When a hole-induced peroxide defect in amorphous InGaZnO4 (self-trapped holes, net charge +2) (located within a few Å of an O atom contributing to the VBM, whose bonds were originally 1.79 Å to Ga and 1.90 and 2.05 Å to Zn) is calculated with DD-PBE0 (remark: a learned potential made the glass; not checked against measurements, and a related check on crystals missed; one site in one model), the transition level below conduction band (+2/0) is 2.01 eV and the transition level above valence band (+2/0) is 1.32 eV.